Computed values

| compound | symmetry | case | functional | computed band gap [eV] |
|---|---|---|---|---|
| NbMoW4CN5 | Pm | - | HSE06 | 0.00 |
| orthorhombic PdPtSi2 | Pmn2_1, No. 31 | - | HISS | 0.00 |
| Ni4Au2Sn7 | - | (001) slab, ca. 8 Å thick, in the ordered crystal's own setting, outermost Sn sites occupied by In | HSE06 | 0.00 |
| tetragonal MgScZr2 (1 1 0) surface | P4mm, No. 99 | 4.5 Å slab | HSE03 | 0.00 |